Calculated properties

* Au5In3 (Cmcm, no. 63): DFT-r2SCAN interband ε2 (0.5 eV) 148, interband ε2 (0.75 eV) 88, interband ε2 (1 eV) 67, interband ε2 (1.25 eV) 51, interband ε2 (1.5 eV) 36, interband ε2 (2 eV) 18
* Hf2Co2Al (Immm, no. 71): DFT-r2SCAN interband ε2 (3 eV) 15, interband ε2 (5 eV) 8.7
* Ca2Cu2Sn3 (C2/m, no. 12): DFT-r2SCAN interband ε2 (3 eV) 11, interband ε2 (5 eV) 6.1
* Pd2Au3Sn2 (C2/m, no. 12): DFT-r2SCAN interband ε2 (3 eV) 10, interband ε2 (5 eV) 6.2